Computed values

1. beta-ZrSi [Cmcm], -1.2% uniaxial strain along [010]: PET-OMat-S (machine-learned potential) lowest q = 0 optical phonon frequency ν_opt (minus sign if imaginary) 151.9 1/cm
2. ScZrBi [I4/mmm]: DFT-r2SCAN lowest q = 0 optical phonon frequency ν_opt (minus sign if imaginary) 64.75 1/cm
3. rhombohedral In3AlP3Sb [R3m]: DFT-r2SCAN lowest q = 0 optical phonon frequency ν_opt (minus sign if imaginary) 35.17 1/cm
4. rhombohedral Ca2Zn5O7 [R3m]: PET-MAD-S 1.6 (machine-learned potential) lowest q = 0 optical phonon frequency ν_opt (minus sign if imaginary) -32.08 1/cm